Calculated properties

GAM gives the (010) surface plane of Cu2ZnSnSeTe3 in Cm, no. 8 (8.5 Å thick) an E_vac − E_VBM of 4.53 eV.

HSE06 gives the (100) surface plane of ordered Si0.5Ge0.5 in C2, no. 5 (hydrogen-terminated film, 3.5 Å thick) an E_vac − E_VBM of 6.42 eV.

LDA predicts that the (11-20) surface plane of ordered CdS0.5Se0.5 in P3m1, no. 156 (6.3 Å thick) has an E_vac − E_VBM of 6.08 eV.

rev-vdW-DF2 predicts that a nanosheet of ordered MoSe1.75S0.25 in R3m, no. 160 (2L) (remark: doubtful) has an E_vac − E_VBM of 5.34 eV.

HSE06 predicts that the (11-20) surface plane of CaBi2O6 in P-31m, no. 162 (11.1 Å thick) has an E_vac − E_VBM of 8.30 eV.

HISS predicts that a nanosheet of HfSnPtS6 in P312, no. 149 (1 monolayer) has an E_vac − E_VBM of 7.55 eV.

TPSS gives the (11-20) surface of Li2SrSe2 in P-3m1 (6.4 Å film) an E_vac − E_VBM of 4.68 eV.

WC predicts that the (100) surface plane of MgAg2GeTe4 in I-42m, no. 121 (9.5 Å thick) has an E_vac − E_VBM of 5.08 eV.

TASK predicts that the (010) surface plane of SrInClBr2 in P21/m, no. 11 (11.8 Å thick) has an E_vac − E_VBM of 6.07 eV.

r²SCAN gives the (11-20) surface plane of BiGaO3 in R-3, no. 148 (10.3 Å thick) an E_vac − E_VBM of 6.25 eV.

rVV10 predicts that a sheet of Tl2ZrBr6 in R-3 (2 layers) has an E_vac − E_VBM of 6.73 eV.

PBEsol gives the (100) surface plane of MgHg2S3 in Cmc21, no. 36 (18.4 Å thick) an E_vac − E_VBM of 5.96 eV.

HSE06 gives the (100) surface plane of TaIrO4 in C2/m, no. 12 (5.9 Å thick) an E_vac − E_VBM of 7.48 eV.

mBEEF gives a sheet of ZrTiSe4 in C2/m (2 layers) an E_vac − E_VBM of 5.86 eV.

LDA predicts that the (010) surface plane of Ca5As4P4 in C2/m, no. 12 (18.1 Å thick) has an E_vac − E_VBM of 3.85 eV.

HSE06 gives the (11-20) surface plane of MgPbSSe in P-6m2, no. 187 (8.0 Å thick) an E_vac − E_VBM of 5.61 eV.

r²SCAN predicts that the (100) surface plane of ordered In0.8Ga0.2As in I-4, no. 82 (9.5 Å thick) has an E_vac − E_VBM of 4.78 eV.

HSE06 gives a (110) film of SrTcO3 (about 10 Å thick (on the ordered crystal's own axes), with Se for the outermost O) an E_vac − E_VBM of 4.90 eV.

optB86b-vdW gives a nanosheet of InTe (indium monotelluride) in R-3m, no. 166 (3L) an E_vac − E_VBM of 5.07 eV.

PBEsol gives the (0001) surface plane of alpha-gallium(III) oxide (4.5 Å thick) an E_vac − E_VBM of 6.21 eV.

HSE06 predicts that the (010) surface of BaCoTaO5 in C2/c (9.5 Å film) has an E_vac − E_VBM of 6.25 eV.

r²SCAN gives the (100) surface of Li2MgTiO4 in I-4m2 (8.1 Å film) an E_vac − E_VBM of 6.03 eV.

HSE06 gives the (11-20) surface of CaZrP2 in R3m (5.7 Å film) an E_vac − E_VBM of 4.15 eV.

r²SCAN predicts that the (100) surface plane of Mg4NiO5 in C2/m, no. 12 (17.1 Å thick) has an E_vac − E_VBM of 4.36 eV.

WC predicts that the (110) surface of SrScCuTe3 in Cmcm (8.0 Å film) has an E_vac − E_VBM of 4.50 eV.

HSE06 gives the (110) surface plane of chalcopyrite zinc tin nitride in I-42d, no. 122 (10.0 Å thick) an E_vac − E_VBM of 6.01 eV.

HSE06 gives the (11-20) surface plane of Cu2FeAlO4 in P-3m1, no. 164 (7.0 Å thick) an E_vac − E_VBM of 5.28 eV.

HSE06 gives the (001) surface plane of Na2CdSiSe4 in I-42m, no. 121 (9.9 Å thick) an E_vac − E_VBM of 6.02 eV.

r²SCAN+D3(BJ) gives the (010) surface plane of ordered GaP0.5Sb0.5 in Cm, no. 8 (10.2 Å thick) an E_vac − E_VBM of 5.07 eV.

WC gives the (100) surface plane of LiBaBi in P4/nmm, no. 129 (12.4 Å thick) an E_vac − E_VBM of 2.40 eV.

HSE06 predicts that the (010) surface of Mg2CdS3 in Fdd2 (18.1 Å film) has an E_vac − E_VBM of 7.01 eV.

HSE06 gives the (001) surface of TlFeBr3 in Pnma (7.5 Å film) an E_vac − E_VBM of 6.48 eV.